According to DFT-r2SCAN, Ti6O7 (space group P43212, no. 96) has an energy of formation of -2.81 eV per atom.
According to r²SCAN+rVV10, KPdAs2 (space group P2/m, no. 10) has a density of 5.00 g/cm³, an energy above competing phases of 49 meV/atom, a cohesive energy of 3.34 eV/atom and a states at Fermi level of 0.19 per eV per atom.
According to DFT-r2SCAN, Y3Pt5Se (space group P4/nmm) has a bulk modulus of 122 GPa.
According to r²SCAN+rVV10, Y4In2Se7 (space group C2/m, no. 12) has a volume of 28.2 Å³ per atom.
According to DFT-r2SCAN, Hf3Ta3N8 (space group P-6, no. 174) has a calculated band gap of 0.00 eV.
According to DFT-r2SCAN, NiSc5Nb6O24 (space group P2/c, no. 13) has an energy of formation of -3.13 eV per atom.
According to DFT-r2SCAN, the (111) spinel Y2CdS4 surface (space group Fd-3m, no. 227) has a surface energy of 0.77 J/m².
According to DFT-r2SCAN, Y2NiAg2 (space group I4/mmm, no. 139) has a shear modulus of 30 GPa and a Young's modulus of 80 GPa.
According to DFT-r2SCAN, In2Ti2O7 (space group C2/m) has a volume of 13.7 Å³ per atom.
At the the study of a defect (r²SCAN+rVV10, along one configuration coordinate) level, substitutional As on the Se site in ZnBeSe2 (space group Pna21, no. 33) shows a room-temperature width of the acceptor's emission band of 0.36 eV and a defect's Huang-Rhys factor of 9.9.
According to r²SCAN+D4, Ta4Se9 (space group Cm, no. 8) (spin-paired calculation) has an energy of formation of -0.77 eV per atom.
At the r²SCAN+rVV10 level, a neutral vacant S site in SrLaAsS (space group R3m, no. 160) (S-rich) shows a defect formation energy of 4.99 eV.
At the DFT-r2SCAN level, Ru8Cu (space group P-3m1, no. 164) shows a net moment of 0.00 μB per atom.
According to DFT-r2SCAN, YPt5In2 (space group I4/mmm, no. 139) has a volume of 17.4 Å³ per atom.
According to DFT-r2SCAN, the (11-20) surface of BiGeBO5 (space group P31) has a surface energy of 0.58 J/m².
At the r²SCAN+rVV10 level, AgGaP2S6 (space group P312) shows an exfoliation energy of 16.8 meV/Å².
At the r²SCAN+rVV10 level, TaNCl2 (space group P63/m, no. 176) shows a net moment of 0.00 μB per atom.
According to r²SCAN+rVV10, GdBi4CrGe6Te15 (space group P3, no. 143) has an energy of formation of -0.27 eV per atom.
At the DFT-r2SCAN level, Pr3Sm2Ge3 (space group I4cm, no. 108) shows a shear modulus of 29 GPa and a Young's modulus of 71 GPa.
According to DFT-r2SCAN, RbBa7Hf8N16 (space group Amm2, no. 38) has a volume of 18.0 Å³ per atom.
According to DFT-r2SCAN, the (010) CuNbO3 surface (space group C2/m, no. 12) has a surface energy of 0.81 J/m².
At the r²SCAN+rVV10 level, CsAgHfSe3 (space group Cmcm, no. 63) shows a density of 6.63 g/cm³, an energy above competing phases of 46 meV/atom and a cohesive energy of 4.35 eV/atom.
According to DFT-r2SCAN, ordered CoGe0.3Si0.7 (space group Pmc21, no. 26) has an energy of formation of -0.32 eV per atom.
According to DFT-r2SCAN, the (100) La4GaTe3 surface (space group Pm-3m, no. 221) (remark: on the La2GaTe side of (100), next to Ga and La, at a higher saddle than the lowest, with the bond at 1.92 Å) has a transition-state energy for splitting N2 in r2SCAN of 0.15 eV.
According to r²SCAN+rVV10, SrPdO3 (space group P63cm, no. 185) has a shear modulus of 46 GPa and a Young's modulus of 117 GPa.
At the DFT-r2SCAN level, KTi9Ta3C8O6 (space group P31m, no. 157) shows a shear modulus of 55 GPa and a Young's modulus of 142 GPa.
At the DFT-r2SCAN level, Ba2Y2O5 (space group Pbam) shows a density of 5.47 g/cm³ and a cohesive energy of 6.30 eV/atom.
At the r²SCAN+rVV10 level, the (10-1) RaB2O4 surface (space group C2/m, no. 12) shows a surface energy of 0.65 J/m².
According to DFT-HSE06, LiMn11Ge11O32(CO4) (space group P1) has a density of 4.73 g/cm³ and an energy above competing phases of 46 meV/atom.
According to DFT-HSE06, barium orthotellurate (space group R-3, no. 148) has a calculated least direct gap of 4.49 eV.
At the DD-r²SCANH with spin-orbit coupling level, Ag24OS7Br8 (space group P-1, no. 2) shows a calculated band gap of 1.36 eV.
At the DFT-r2SCAN level, the (311) surface of FeIrAl2 (space group Fm-3m) shows a surface energy of 2.22 J/m².